transition-state theory on r²SCAN+rVV10 predicts that the reaction [C2H3O2]* + MoCl5 → Cl* + [C2H3O2]MoCl4 at a full inhibitor layer of acetic acid (bound by AcOH + OH* → C2H3O2* + H2O; 3.4 per nm²), less one molecule per cell, on a-SiO2 with a surface OH coverage of 4.1 per nm² (1.45 nm² surface unit cell, gas-phase pressure of 10 Pa) (remark: not checked against measurements; an unconfirmed saddle; one patch of a glass that a learned potential made; the slab has a lower form; with estimated vibrations) has a lg(r_net / s⁻¹) per site, competing pathways excluded, T = 250 °C of -5.9, a lg(r_net / s⁻¹) per site, competing pathways excluded, T = 400 °C of -4.8 and a lg(r_net / s⁻¹) per site, competing pathways excluded, T = 550 °C of -4.0.

transition-state theory on optB88-vdW//r²SCAN+rVV10 gives the reaction TaCl5 → TaCl4* + Cl* at a full inhibitor layer of aniline (bound by aniline → C6H6N* + ½ H2; 2.0 per nm²), less one molecule per cell, on clean W(110) (1.48 nm² surface unit cell, gas-phase pressure of 10 Pa) (remark: not checked against measurements; the inhibitors move aside, over an unknown barrier; the product can fall back, so it assumes a further step that takes 1 s; with estimated vibrations) a lg(r_net / s⁻¹) per site, competing pathways excluded, T = 250 °C of -0.3, a lg(r_net / s⁻¹) per site, competing pathways excluded, T = 400 °C of -0.2 and a lg(r_net / s⁻¹) per site, competing pathways excluded, T = 550 °C of -0.2.

transition-state theory on ωB97M-V//r²SCAN+rVV10 gives the reaction BuSH → SBu* + H* (by S-H scission, opening one of the surface's Si-Si bonds; BuSH = butanethiol) on OH- and H-passivated Si(100)-(2×1) with one of each on every dimer and the OH groups lined up on a single side of the row (1.18 nm² surface unit cell, gas-phase pressure of 10 Pa) (remark: r2SCAN+rVV10 missed its lab check on sticking probabilities; the product can fall back, so it assumes a further step that takes 1 s; with estimated vibrations) a lg(r_net / s⁻¹) per site, competing pathways excluded, T = 150 °C of -16.4, a lg(r_net / s⁻¹) per site, competing pathways excluded, T = 250 °C of -13.6, a lg(r_net / s⁻¹) per site, competing pathways excluded, T = 350 °C of -11.9 and a lg(r_net / s⁻¹) per site, competing pathways excluded, T = 450 °C of -12.0.

transition-state theory on r²SCAN+rVV10 predicts that the reaction [C4H7O2]* + HfCl4 → Cl* + [C4H7O2]HfCl3* at a full inhibitor layer of butanoic acid (bound by nPrCOOH → C4H7O2* + ½ H2; 6.3 per nm²) on clean Ru(0001) (1.57 nm² surface unit cell, gas-phase pressure of 10 Pa) (remark: not checked against measurements; from a constrained structure, not a true saddle; the final products' energy is unknown; with estimated vibrations) has a lg(r_net / s⁻¹) per site, competing pathways excluded, T = 150 °C of -44.6, a lg(r_net / s⁻¹) per site, competing pathways excluded, T = 250 °C of -36.2 and a lg(r_net / s⁻¹) per site, competing pathways excluded, T = 350 °C of -30.5.

transition-state theory on HSE06-D3(BJ)//r²SCAN+rVV10 gives the reaction MoCl5 → MoCl5* (between the inhibitors) at a full inhibitor layer of bis(dimethylamino)dimethylsilane (bound by SiMe2(NMe2)2 + H* → SiC4H12N* + C2H7N; 1.8 per nm²) on a-Al2O3 with a surface OH coverage of 7.2 per nm² (1.11 nm² surface unit cell, gas-phase pressure of 10 Pa) (remark: not checked against measurements; from a constrained structure, not a true saddle; its electronic state is in doubt; one patch of a glass that a learned potential made; the product can fall back, so it assumes a further step that takes 1 s; the slab has a lower form; the top may be a constrained point on the way into the layer; with estimated vibrations) a lg(r_net / s⁻¹) per site, competing pathways excluded, T = 250 °C of 2.8, a lg(r_net / s⁻¹) per site, competing pathways excluded, T = 400 °C of -0.2 and a lg(r_net / s⁻¹) per site, competing pathways excluded, T = 550 °C of -3.0.

transition-state theory on r²SCAN+rVV10 gives the reaction Ru(tmm)(CO)3 → Ru(tmm)(CO)2* + CO* (Ru(tmm)(CO)3 = tricarbonyl(trimethylenemethane)ruthenium) at a full inhibitor layer of methanesulfonic acid (bound by MeSO3H → CH3SO3* + ½ H2; 5.4 per nm²) on clean Cu(111) (1.48 nm² surface unit cell, gas-phase pressure of 10 Pa) (remark: not checked against measurements; a higher saddle may lie on the way; a surface atom is drawn up, over an unknown barrier; an unconfirmed saddle; the inhibitors move aside, over an unknown barrier; the product can fall back, so it assumes a further step that takes 1 s; the reference layer relaxed to a lower form; with estimated vibrations) a lg(r_net / s⁻¹) per site, competing pathways excluded, T = 150 °C of -29.6, a lg(r_net / s⁻¹) per site, competing pathways excluded, T = 250 °C of -26.4 and a lg(r_net / s⁻¹) per site, competing pathways excluded, T = 350 °C of -24.3.

transition-state theory on r²SCAN+rVV10 predicts that the reaction Mo(PhEt)2 → C16H19Mo* + H* (by C-H scission, on the surface's metal atoms; Mo(PhEt)2 = bis(ethylbenzene)molybdenum) at a full inhibitor layer of bis(dimethylamino)dimethylsilane (bound by SiMe2(NMe2)2 → SiC4H12N* + C2H6N*; 1.1 per nm²) on clean TiN(100) (1.78 nm² surface unit cell, gas-phase pressure of 10 Pa) (remark: not checked against measurements; a structure isn't fully relaxed; assumes that the H is carried off; with estimated vibrations) has a lg(r_net / s⁻¹) per site, competing pathways excluded, T = 150 °C of -13.2, a lg(r_net / s⁻¹) per site, competing pathways excluded, T = 250 °C of -11.1 and a lg(r_net / s⁻¹) per site, competing pathways excluded, T = 350 °C of -9.6.

transition-state theory on rev-vdW-DF2//r²SCAN+rVV10 predicts that the reaction MoCp2H2 → C10H11Mo* + H* (by C-H scission; MoCp2H2 = bis(cyclopentadienyl)dihydridomolybdenum) at a full inhibitor layer of (dimethylamino)trimethylsilane (bound by SiMe3(NMe2) → SiC5H14N* + ½ H2; 2.0 per nm²) on clean Mo(110) (1.54 nm² surface unit cell, gas-phase pressure of 10 Pa) (remark: not checked against measurements; from a constrained structure, not a true saddle; the inhibitors move aside, over an unknown barrier; the top may be a constrained point on the way into the layer; with estimated vibrations) has a lg(r_net / s⁻¹) per site, competing pathways excluded, T = 150 °C of -3.6, a lg(r_net / s⁻¹) per site, competing pathways excluded, T = 250 °C of -3.2 and a lg(r_net / s⁻¹) per site, competing pathways excluded, T = 350 °C of -2.8.

transition-state theory on rev-vdW-DF2//r²SCAN+rVV10 predicts that the reaction HfCp(OMe)3 → Hf(C5H5)(OMe)2* + OMe* (HfCp(OMe)3 = (cyclopentadienyl)trimethoxohafnium) on a-HfO2 with a surface OH coverage of 6.7 per nm² (1.19 nm² surface unit cell, gas-phase pressure of 10 Pa) (remark: this method missed its lab check on sticking probabilities; a lower path may exist; one patch of a glass that a learned potential made; the product can fall back, so it assumes a further step that takes 1 s; with estimated vibrations) has a lg(r_net / s⁻¹) per site, competing pathways excluded, T = 150 °C of -3.2, a lg(r_net / s⁻¹) per site, competing pathways excluded, T = 250 °C of -2.8, a lg(r_net / s⁻¹) per site, competing pathways excluded, T = 350 °C of -5.3 and a lg(r_net / s⁻¹) per site, competing pathways excluded, T = 450 °C of -7.3.

transition-state theory on HSE06-D3(BJ)//r²SCAN+rVV10 predicts that the reaction [C4H7O2]* + Ru(tmm)(CO)3 → [C4H7O2]Ru(tmm)(CO)2* + CO (Ru(tmm)(CO)3 = tricarbonyl(trimethylenemethane)ruthenium) at a full inhibitor layer of butanoic acid (bound by nPrCOOH + NH2* → C4H7O2* + NH3; 4.3 per nm²) on amorphous Si3N4 surface with 4.3 NH2 nm⁻² and 4.3 NH nm⁻² (1.16 nm² surface unit cell, gas-phase pressure of 10 Pa) (remark: not checked against measurements; its edge-sharing tetrahedra may be unusually reactive; one patch of a glass that a learned potential made; the slab has a lower form; with estimated vibrations) has a lg(r_net / s⁻¹) per site, competing pathways excluded, T = 150 °C of -22.6, a lg(r_net / s⁻¹) per site, competing pathways excluded, T = 250 °C of -18.3 and a lg(r_net / s⁻¹) per site, competing pathways excluded, T = 350 °C of -15.4.

transition-state theory on optB88-vdW//r²SCAN+rVV10 gives the reaction O-H* + HfCp(NMe2)3 → O-Hf(C5H5)(NMe2)2* + HNMe2 (HfCp(NMe2)3 = (cyclopentadienyl)tris(dimethylamido)hafnium) on native copper oxide modeled as Cu2O(100) with 5.6 bridging OH nm⁻² (1.43 nm² surface unit cell, gas-phase pressure of 10 Pa) (remark: r2SCAN+rVV10 missed its lab check on sticking probabilities) a lg(r_net / s⁻¹) per site, competing pathways excluded, T = 150 °C of 4.1, a lg(r_net / s⁻¹) per site, competing pathways excluded, T = 250 °C of 4.1, a lg(r_net / s⁻¹) per site, competing pathways excluded, T = 350 °C of 3.7 and a lg(r_net / s⁻¹) per site, competing pathways excluded, T = 450 °C of 2.8.

transition-state theory on HSE06-D3(BJ)//r²SCAN+rVV10 predicts that the reaction Mo(CO)5* + H2 → Mo(CO)5(H2) (which leaves the surface) on amorphous WO3 with 4.1 OH per nm² (a model of tungsten's native oxide), carrying the product of Mo(CO)6 → Mo(CO)5* + CO (1.46 nm² cell, gas at 10 Pa) (remark: not checked against measurements; one patch of a glass that a learned potential made; the precursor's own reaction is doubtful) has a lg(r_net / s⁻¹) per site, competing pathways excluded, T = 150 °C of -1.7, a lg(r_net / s⁻¹) per site, competing pathways excluded, T = 250 °C of -0.7, a lg(r_net / s⁻¹) per site, competing pathways excluded, T = 350 °C of 0.1 and a lg(r_net / s⁻¹) per site, competing pathways excluded, T = 450 °C of 0.6.

transition-state theory on optB88-vdW//r²SCAN+rVV10 gives the reaction [C4H10O3P]H* + HfCl4 → [C4H10O3P]HfCl3* + HCl at a full inhibitor layer of butylphosphonic acid (bound by BuPO3H2 + OH* → PC4H10O3* + H2O; 3.4 per nm²) on a-TiO2 with a surface OH coverage of 4.1 per nm² (1.46 nm² surface unit cell, gas-phase pressure of 10 Pa) (remark: not checked against measurements; an unconfirmed saddle; one patch of a glass that a learned potential made; with estimated vibrations) a lg(r_net / s⁻¹) per site, competing pathways excluded, T = 150 °C of 2.8, a lg(r_net / s⁻¹) per site, competing pathways excluded, T = 250 °C of 4.0 and a lg(r_net / s⁻¹) per site, competing pathways excluded, T = 350 °C of 4.1.